DFT results

1. Ti$_3$Ta$_2$Al$_2$C$_3$ in R3m: DFT-PBEsol DOS within ~0.4 eV of E$_F$ 0.339 states/eV per atom